La$_3$Ge (I4/mmm) was studied in DFT (PBEsol), where its minimum optical phonon frequency ω$_{min}$ at the Γ point (imaginary modes negative) equals 47.21 cm-1.

Zr$_3$Mg$_2$O$_8$ (C2/m) was studied in SevenNet-0 (machine-learned potential), where its minimum optical phonon frequency ω$_{min}$ at the Γ point (imaginary modes negative) equals 93.53 cm-1.